{"formula": "Ta₃AgS₆", "sg": "No. 193", "xc": "DFT (r2SCAN)", "Fermi-level DOS projected onto Ag 4d orbitals (per eV per Ag atom)": 0.15, "Fermi-level DOS projected onto Ta 5d orbitals (per eV per Ta atom)": 1.10, "Fermi-level DOS projected onto S 3p orbitals (per eV per S atom)": 0.14}
{"formula": "K3BiOs2O9", "sg": "P-3m1", "xc": "DFT (r2SCAN)", "Fermi-level DOS projected onto Bi 6s orbitals (per eV per Bi atom)": 0.002, "Fermi-level DOS projected onto Bi 6p orbitals (per eV per Bi atom)": 0.072, "Fermi-level DOS projected onto Os 5d orbitals (per eV per Os atom)": 1.20, "Fermi-level DOS projected onto O 2p orbitals (per eV per O atom)": 0.27}
{"formula": "Zn₂Pt₈W", "sg": "No. 12", "xc": "DFT (r2SCAN)", "Fermi-level DOS projected onto W 5d orbitals (per eV per W atom)": 0.81, "Fermi-level DOS projected onto Pt 5d orbitals (per eV per Pt atom)": 0.64, "Fermi-level DOS projected onto Zn 3d orbitals (per eV per Zn atom)": 0.013}
{"formula": "YMgPt2Ga4", "sg": "Amm2", "xc": "DFT (r2SCAN)", "Fermi-level DOS projected onto Y 4d orbitals (per eV per Y atom)": 0.57, "Fermi-level DOS projected onto Pt 5d orbitals (per eV per Pt atom)": 0.18, "Fermi-level DOS projected onto Ga 4s orbitals (per eV per Ga atom)": 0.041, "Fermi-level DOS projected onto Ga 4p orbitals (per eV per Ga atom)": 0.31}
{"formula": "VZrAs", "sg": "No. 11", "xc": "DFT (r2SCAN)", "Fermi-level DOS projected onto Zr 4d orbitals (per eV per Zr atom)": 0.27, "Fermi-level DOS projected onto V 3d orbitals (per eV per V atom)": 0.34, "Fermi-level DOS projected onto As 4s orbitals (per eV per As atom)": 0.005, "Fermi-level DOS projected onto As 4p orbitals (per eV per As atom)": 0.038}
{"formula": "CuRh₁₄Fe", "sg": "No. 38", "xc": "DFT (r2SCAN)", "Fermi-level DOS projected onto Fe 3d orbitals (per eV per Fe atom)": 0.49, "Fermi-level DOS projected onto Rh 4d orbitals (per eV per Rh atom)": 1.30, "Fermi-level DOS projected onto Cu 3d orbitals (per eV per Cu atom)": 0.51}
{"formula": "Ga₂RhSc₂", "sg": "No. 12", "xc": "DFT (r2SCAN)", "Fermi-level DOS projected onto Sc 3d orbitals (per eV per Sc atom)": 0.67, "Fermi-level DOS projected onto Rh 4d orbitals (per eV per Rh atom)": 0.36, "Fermi-level DOS projected onto Ga 4s orbitals (per eV per Ga atom)": 0.027, "Fermi-level DOS projected onto Ga 4p orbitals (per eV per Ga atom)": 0.42}
{"formula": "In₅IrCe", "sg": "No. 123", "xc": "DFT (r2SCAN)", "Fermi-level DOS projected onto Ce 5d orbitals (per eV per Ce atom)": 0.41, "Fermi-level DOS projected onto Ce 4f orbitals (per eV per Ce atom)": 1.23, "Fermi-level DOS projected onto Ir 5d orbitals (per eV per Ir atom)": 0.35, "Fermi-level DOS projected onto In 5s orbitals (per eV per In atom)": 0.051, "Fermi-level DOS projected onto In 5p orbitals (per eV per In atom)": 0.23}
{"formula": "Ac₂GeTe", "sg": "No. 166", "xc": "r²SCAN+rVV10", "Fermi-level DOS projected onto Ac 6d orbitals (per eV per Ac atom)": 0.034, "Fermi-level DOS projected onto Ac 5f orbitals (per eV per Ac atom)": 0.011, "Fermi-level DOS projected onto Ge 4s orbitals (per eV per Ge atom)": 0.00, "Fermi-level DOS projected onto Ge 4p orbitals (per eV per Ge atom)": 0.088, "Fermi-level DOS projected onto Te 5s orbitals (per eV per Te atom)": 0.00, "Fermi-level DOS projected onto Te 5p orbitals (per eV per Te atom)": 0.017}
{"formula": "Fe3Pd6Cu2", "sg": "C2/m", "xc": "DFT (r2SCAN)", "Fermi-level DOS projected onto Fe 3d orbitals (per eV per Fe atom)": 0.80, "Fermi-level DOS projected onto Pd 4d orbitals (per eV per Pd atom)": 0.28, "Fermi-level DOS projected onto Cu 3d orbitals (per eV per Cu atom)": 0.13}
{"formula": "CuRu₂MgY₄", "sg": "No. 166", "xc": "DFT (r2SCAN)", "Fermi-level DOS projected onto Y 4d orbitals (per eV per Y atom)": 0.74, "Fermi-level DOS projected onto Ru 4d orbitals (per eV per Ru atom)": 0.44, "Fermi-level DOS projected onto Cu 3d orbitals (per eV per Cu atom)": 0.15}
{"formula": "AuPt₂Mg", "sg": "No. 139", "xc": "DFT (r2SCAN)", "Fermi-level DOS projected onto Pt 5d orbitals (per eV per Pt atom)": 0.39, "Fermi-level DOS projected onto Au 5d orbitals (per eV per Au atom)": 0.14}